1. BiNiMgLa<sub>2</sub> (space group P4/mmm, #123): r2SCAN+rVV10 density of states at the Fermi level with spin-orbit coupling 0.51 per eV per atom
2. TaSe<sub>2</sub> (space group R-3m, #166): r2SCAN+rVV10 Im ε<sub>inter</sub> at ħω = 0.5 eV 11, Im ε<sub>inter</sub> at ħω = 0.75 eV 13, Im ε<sub>inter</sub> at ħω = 1 eV 15, Im ε<sub>inter</sub> at ħω = 1.25 eV 14, Im ε<sub>inter</sub> at ħω = 1.5 eV 10, Im ε<sub>inter</sub> at ħω = 2 eV 4.0
3. La2ZnAl (space group Fm-3m): r²SCAN E<sub>form</sub> -0.4 eV atom⁻¹
4. Na3Dy2HoS6 (space group C2/m): r²SCAN b-axis electron effective mass 0.48 mₑ, electron effective mass along a 0.48 mₑ, conduction-band effective mass normal to the (001) plane 0.72 mₑ
5. Rh<sub>2</sub>MnSc (space group Fm-3m, #225): r²SCAN real part of the dielectric function at 633 nm -4.8, ε<sub>2</sub> at 633 nm 23
6. RuNi<sub>4</sub>Fe (space group P-1, #2): r²SCAN magnetization M 1.1 Bohr magnetons per atom
7. TlSbSeS (space group P-1, #2): r2SCAN+rVV10 shifted to the HSE06 gap n (λ = 589 nm, E at 29° to a) 3.33, refractive index at 589 nm in a direction 17° from the b axis 4.11, principal index of refraction at λ = 589 nm with vibration direction 25° from c 4.63
8. Sn<sub>3</sub>NiY<sub>2</sub> (space group Cm, #8): r²SCAN E<sub>form</sub> -0.6 eV atom⁻¹